compound, symmetry, theory, alloy formation enthalpy from the Pmmm parent compounds Ti3Co8Al and Nb3Co8Al [meV per atom]
TiNb5Co16Al2, #69, PBEsol, 0.247